Formula  Symmetry  Functional  Result
Hf2Fe3Si4  Cmce  r²SCAN  hafnium 5d occupation number per atom 3.3; centre of gravity of the occupied Hf 5d states with respect to the Fermi energy -3.08 eV; iron 3d occupation number per atom 7.0; centre of gravity of the occupied Fe 3d states with respect to the Fermi energy -2.31 eV; silicon 3p occupation number per atom 2.9; centre of gravity of the occupied Si 3p states with respect to the Fermi energy -4.35 eV
LaMg4Ga2  P4_2/mnm, no. 136  r²SCAN  gallium 4p occupation number per atom 3.4; centre of gravity of the occupied Ga 4p states with respect to the Fermi energy -1.90 eV
La4N2Te3  Pnma, no. 62  r2SCAN+rVV10  tellurium 5s occupation number per atom 1.7; DOS-weighted average of E − E_VBM over occupied Te 5s states -10.58 eV; tellurium 5p occupation number per atom 4.6; DOS-weighted average of E − E_VBM over occupied Te 5p states -2.22 eV
Li2Nb3Cl9  C2/m, no. 12  r²SCAN  niobium 4d occupation number per atom 3.8; DOS-weighted average of E − E_VBM over occupied Nb 4d states -3.11 eV; chlorine 3p occupation number per atom 5.4; DOS-weighted average of E − E_VBM over occupied Cl 3p states -4.29 eV
SrCu(CO3)2  P-1, no. 2  r2SCAN+U  copper 3d occupation number per atom 9.2; DOS-weighted average of E − E_VBM over occupied Cu 3d states -3.35 eV; carbon 2p occupation number per atom 1.4; DOS-weighted average of E − E_VBM over occupied C 2p states -6.28 eV; oxygen 2p occupation number per atom 4.8; DOS-weighted average of E − E_VBM over occupied O 2p states -3.43 eV
Dy2NiMnO6 double perovskite  -  r2SCAN+U  oxygen 2p occupation number per atom 5.0; DOS-weighted average of E − E_VBM over occupied O 2p states -2.70 eV
Sr2PdAu4Ge3  P-4m2, no. 115  r²SCAN  palladium 4d occupation number per atom 9.5; centre of gravity of the occupied Pd 4d states with respect to the Fermi energy -2.22 eV; gold 5d occupation number per atom 9.6; centre of gravity of the occupied Au 5d states with respect to the Fermi energy -4.98 eV; germanium 4s occupation number per atom 1.7; centre of gravity of the occupied Ge 4s states with respect to the Fermi energy -8.60 eV
KAgPo  P4/nmm  r2SCAN+rVV10  potassium 3p occupation number per atom 6.0; DOS-weighted average of E − E_VBM over occupied K 3p states -14.52 eV; silver 4d occupation number per atom 9.9; DOS-weighted average of E − E_VBM over occupied Ag 4d states -4.03 eV; polonium 6p occupation number per atom 5.0; DOS-weighted average of E − E_VBM over occupied Po 6p states -2.06 eV
NaPbIn2Br5  Cmc2_1, no. 36  r2SCAN+rVV10  bromine 4p occupation number per atom 5.4; DOS-weighted average of E − E_VBM over occupied Br 4p states -2.52 eV
Ca3LaSi8  P-4m2, no. 115  r²SCAN  lanthanum 5d occupation number per atom 2.4; centre of gravity of the occupied La 5d states with respect to the Fermi energy -2.86 eV; lanthanum 4f occupation number per atom 0.2; centre of gravity of the occupied La 4f states with respect to the Fermi energy -1.67 eV; silicon 3p occupation number per atom 3.2; centre of gravity of the occupied Si 3p states with respect to the Fermi energy -3.78 eV
Ca2Zn3  Immm, no. 71  r²SCAN  zinc 3d occupation number per atom 10; centre of gravity of the occupied Zn 3d states with respect to the Fermi energy -7.31 eV
CuMnTe2  P-4m2, no. 115  r2SCAN+rVV10  tellurium 5p occupation number per atom 4.8; centre of gravity of the occupied Te 5p states with respect to the Fermi energy -2.71 eV
TlPTeO5  P-1, no. 2  r²SCAN  thallium 6s occupation number per atom 1.9; DOS-weighted average of E − E_VBM over occupied Tl 6s states -2.21 eV; thallium 6p occupation number per atom 0.5; DOS-weighted average of E − E_VBM over occupied Tl 6p states -2.98 eV; phosphorus 3p occupation number per atom 1.1; DOS-weighted average of E − E_VBM over occupied P 3p states -5.37 eV
CoHPO4·H2O  R-3, no. 148  r2SCAN+U  cobalt 3d occupation number per atom 7.2; DOS-weighted average of E − E_VBM over occupied Co 3d states -2.25 eV; hydrogen 1s occupation number per atom 0.4; DOS-weighted average of E − E_VBM over occupied H 1s states -8.07 eV; phosphorus 3p occupation number per atom 1.1; DOS-weighted average of E − E_VBM over occupied P 3p states -5.88 eV
C8H14Cl5InN6O3  P-1, no. 2  r2SCAN+rVV10  chlorine 3p occupation number per atom 5.5; DOS-weighted average of E − E_VBM over occupied Cl 3p states -1.38 eV
C20H14O2  P-1, no. 2  r2SCAN+rVV10  carbon 2p occupation number per atom 2.8; DOS-weighted average of E − E_VBM over occupied C 2p states -5.08 eV; hydrogen 1s occupation number per atom 0.7; DOS-weighted average of E − E_VBM over occupied H 1s states -6.20 eV; oxygen 2p occupation number per atom 4.7; DOS-weighted average of E − E_VBM over occupied O 2p states -4.87 eV
La4As2Cl3  P-3m1, no. 164  r2SCAN+rVV10  lanthanum 5d occupation number per atom 2.0; centre of gravity of the occupied La 5d states with respect to the Fermi energy -3.05 eV; lanthanum 4f occupation number per atom 0.2; centre of gravity of the occupied La 4f states with respect to the Fermi energy -2.37 eV; arsenic 4s occupation number per atom 1.4; centre of gravity of the occupied As 4s states with respect to the Fermi energy -10.75 eV
W4Mo3  C2/m, no. 12  r²SCAN  tungsten 5d occupation number per atom 4.9; centre of gravity of the occupied W 5d states with respect to the Fermi energy -3.17 eV; molybdenum 4d occupation number per atom 5.2; centre of gravity of the occupied Mo 4d states with respect to the Fermi energy -3.09 eV
NaAcSe2  R-3m, no. 166  r2SCAN+rVV10  actinium 6d occupation number per atom 1.8; actinium 5f occupation number per atom 0.5; DOS-weighted average of E − E_VBM over occupied Ac 5f states -1.79 eV; selenium 4p occupation number per atom 4.8; DOS-weighted average of E − E_VBM over occupied Se 4p states -1.11 eV
LaMg8Al4  I4/mmm, no. 139  r²SCAN  lanthanum 5d occupation number per atom 2.9; centre of gravity of the occupied La 5d states with respect to the Fermi energy -1.70 eV; lanthanum 4f occupation number per atom 0.1; centre of gravity of the occupied La 4f states with respect to the Fermi energy -0.98 eV; aluminum 3p occupation number per atom 3.1; centre of gravity of the occupied Al 3p states with respect to the Fermi energy -2.93 eV
Pd2Au2Sn  Imma  r²SCAN  palladium 4d occupation number per atom 9.4; centre of gravity of the occupied Pd 4d states with respect to the Fermi energy -2.81 eV; gold 5d occupation number per atom 9.7; centre of gravity of the occupied Au 5d states with respect to the Fermi energy -4.41 eV; tin 5s occupation number per atom 1.5; centre of gravity of the occupied Sn 5s states with respect to the Fermi energy -7.75 eV
La4ScAg  P4/mmm  r²SCAN  silver 4d occupation number per atom 9.7; centre of gravity of the occupied Ag 4d states with respect to the Fermi energy -5.04 eV
TaRu3  P63/mmc  r²SCAN  tantalum 5d occupation number per atom 3.7; centre of gravity of the occupied Ta 5d states with respect to the Fermi energy -2.92 eV; ruthenium 4d occupation number per atom 7.2; centre of gravity of the occupied Ru 4d states with respect to the Fermi energy -2.70 eV
ScFe3Co8Ga4  R-3m, no. 166  r²SCAN  scandium 3d occupation number per atom 2.1; centre of gravity of the occupied Sc 3d states with respect to the Fermi energy -2.39 eV; iron 3d occupation number per atom 6.6; centre of gravity of the occupied Fe 3d states with respect to the Fermi energy -3.09 eV; cobalt 3d occupation number per atom 7.9; centre of gravity of the occupied Co 3d states with respect to the Fermi energy -1.84 eV
YRu2IrB  P4/mmm  r²SCAN  boron 2p occupation number per atom 2.5; centre of gravity of the occupied B 2p states with respect to the Fermi energy -4.23 eV
Hf5Ru6In  Immm, no. 71  r²SCAN  hafnium 5d occupation number per atom 2.8; centre of gravity of the occupied Hf 5d states with respect to the Fermi energy -2.66 eV; ruthenium 4d occupation number per atom 7.4; centre of gravity of the occupied Ru 4d states with respect to the Fermi energy -2.31 eV; indium 5s occupation number per atom 1.0; centre of gravity of the occupied In 5s states with respect to the Fermi energy -6.61 eV
CrCo6Ga5  Cmmm, no. 65  r²SCAN  chromium 3d occupation number per atom 5.1; centre of gravity of the occupied Cr 3d states with respect to the Fermi energy -1.90 eV; cobalt 3d occupation number per atom 8.0; centre of gravity of the occupied Co 3d states with respect to the Fermi energy -1.82 eV; gallium 4s occupation number per atom 1.1; centre of gravity of the occupied Ga 4s states with respect to the Fermi energy -7.64 eV
Ti2Nb5  I4/mmm, no. 139  r²SCAN  titanium 3d occupation number per atom 2.8; centre of gravity of the occupied Ti 3d states with respect to the Fermi energy -1.11 eV; niobium 4d occupation number per atom 4.3; centre of gravity of the occupied Nb 4d states with respect to the Fermi energy -1.67 eV
Ta3Br7  Cmce, no. 64  r2SCAN+rVV10  tantalum 5d occupation number per atom 3.8; DOS-weighted average of E − E_VBM over occupied Ta 5d states -3.04 eV; bromine 4p occupation number per atom 5.3; DOS-weighted average of E − E_VBM over occupied Br 4p states -3.97 eV
C9H14Cl3HgN  Ama2  r2SCAN+rVV10  carbon 2p occupation number per atom 3.0; DOS-weighted average of E − E_VBM over occupied C 2p states -4.40 eV; chlorine 3p occupation number per atom 5.6; DOS-weighted average of E − E_VBM over occupied Cl 3p states -1.25 eV
Y4PdIn  F-43m, no. 216  r²SCAN  indium 5p occupation number per atom 2.5; centre of gravity of the occupied In 5p states with respect to the Fermi energy -2.03 eV
Rb2PdF6  Fm-3m, no. 225  r²SCAN  rubidium 4p occupation number per atom 6.0; DOS-weighted average of E − E_VBM over occupied Rb 4p states -7.33 eV; palladium 4d occupation number per atom 7.6; DOS-weighted average of E − E_VBM over occupied Pd 4d states -3.14 eV; fluorine 2p occupation number per atom 5.6; DOS-weighted average of E − E_VBM over occupied F 2p states -2.29 eV